First-principles data

According to HSE06, a (100)-oriented Cu2Zn3 surface [Fdd2] (6.5 Å slab) (remark: doubtful: it includes the strain energy of another functional's geometry) has a γ_surf of 0.94 J/m².
According to r²SCAN, a (100)-oriented NiPt2Zn surface [I4/mmm] (3.9 Å slab) has a γ_surf of 2.00 J/m².
At the PET-MAD-S 1.6 (machine-learned potential) level, a (010)-oriented C5Mo2Si3 surface [Imm2] (15.3 Å slab) shows a γ_surf of 1.75 J/m².
According to MACE-MPA-0+D3(BJ) (machine-learned potential), a (100)-oriented Cl2CuLi4N surface [Immm] (5.4 Å slab) has a γ_surf of 1.05 J/m².
According to r²SCAN, a (10-10)-oriented Fr2I6Th surface [P-3m1] (14.5 Å slab) has a γ_surf of 0.08 J/m².
According to HISS, a (100)-oriented ordered In0.5Ga0.5S surface [C2/c] (11.7 Å slab) (remark: doubtful: it includes the strain energy of another functional's geometry) has a γ_surf of 0.01 J/m².
At the r²SCAN level, a (100)-oriented F6HgNaRb2 surface [I4/m] (6.1 Å slab) shows a γ_surf of 0.37 J/m².
At the r2SCAN+rVV10 level, a (100)-oriented BaCuSbSn surface [Cmcm] (11.8 Å slab) (remark: doubtful: it includes the strain energy of another functional's geometry) shows a γ_surf of 0.87 J/m².
According to PBEsol, a (10-10)-oriented β1-F6K2U surface (11.3 Å slab) has a γ_surf of 0.29 J/m².
At the PET-OMat-S (machine-learned potential) level, a (101)-oriented CeHRuSi surface [P4/nmm] (10.7 Å slab) shows a γ_surf of 1.69 J/m².
According to r²SCAN, a (11-20)-oriented AgIn3La2 surface [P3m1] (9.8 Å slab) has a γ_surf of 1.04 J/m².
At the PBEsol level, a (110)-oriented ordered MgS0.5Se0.5 surface [I-42d] (8.2 Å slab) shows a γ_surf of 0.56 J/m².
At the PBEsol level, a (11-20)-oriented GaPt3Sc4 surface [R-3m] (6.9 Å slab) shows a γ_surf of 1.32 J/m².
At the r²SCAN level, the (110) surface of KInSe [Cmcm] (11.8 Å film) shows a γ_surf of 0.54 J/m².
According to optB88-vdW, the (001) surface of CaIrInGa2Al [Pmma] (7.1 Å film) (remark: doubtful: it includes the strain energy of another functional's geometry) has a γ_surf of 1.08 J/m².
According to PBEsol, a (110)-oriented CuMg2Sc2 surface [I4/mmm] (6.9 Å slab) has a γ_surf of 1.16 J/m².
At the r²SCAN level, a (10-10)-oriented Hf3N4Sc2 surface [P-3m1] (8.3 Å slab) shows a γ_surf of 2.81 J/m².
According to PET-OMat-S (machine-learned potential), a (110)-oriented Cu2InMn surface [Fm-3m] (6.5 Å slab) has a γ_surf of 1.09 J/m².
At the PBEsol level, a (110)-oriented FeGeRuTi surface [F-43m] (10.4 Å slab) shows a γ_surf of 2.50 J/m².
At the LDA level, a (010)-oriented AgPt surface [Pmmn] (7.1 Å slab) (remark: doubtful: it includes the strain energy of another functional's geometry) shows a γ_surf of 1.71 J/m².
At the r²SCAN level, a (11-20)-oriented H6LiRb2Rh surface [P-3m1] (5.9 Å slab) shows a γ_surf of 0.32 J/m².
According to MACE-MPA-0 (machine-learned potential), a (11-20)-oriented C3HfNbV surface [P3m1] (4.7 Å slab) has a γ_surf of 2.69 J/m².
According to PET-OMAD-S (machine-learned potential), a (100)-oriented PPdSr surface [I4_1md] (10.5 Å slab) has a γ_surf of 0.96 J/m².
At the r²SCAN level, a (100)-oriented Ba2Bi2SY2 surface [I4/mmm] (10.3 Å slab) shows a γ_surf of 0.59 J/m².
At the r²SCAN level, the (100) surface of BaCuBiAs [P4/nmm] (8.7 Å film) (remark: doubtful: it includes the strain energy of another functional's geometry) shows a γ_surf of 0.45 J/m².
According to PBEsol, a (110)-oriented antifluorite ORb2 surface (19.0 Å slab) has a γ_surf of 0.27 J/m².
At the r²SCAN level, a (010)-oriented MnMo2V6 surface [C2/m] (6.4 Å slab) shows a γ_surf of 2.91 J/m².
According to HISS, a (10-10)-oriented Br3CsMg surface [P6_3/mmc] (19.6 Å slab) (remark: doubtful: it includes the strain energy of another functional's geometry) has a γ_surf of 0.08 J/m².
At the HSE06 level, a (10-10)-oriented Co2Rh7 surface [P-31m] (7.9 Å slab) (remark: not the ground state; doubtful: it includes the strain energy of another functional's geometry) shows a γ_surf of 2.08 J/m².
According to HSE06, a (10-11)-oriented ζ-C3V4 surface (10.0 Å slab) (remark: doubtful: it includes the strain energy of another functional's geometry) has a γ_surf of 3.63 J/m².
According to LDA, a (010)-oriented MgNi2Zr surface [Amm2] (6.7 Å slab) (remark: doubtful: it includes the strain energy of another functional's geometry) has a γ_surf of 1.87 J/m².
According to HSE06, the (001) surface of Ni3Si4 [C2/m] (17.9 Å film) (remark: doubtful: it includes the strain energy of another functional's geometry) has a γ_surf of 1.56 J/m².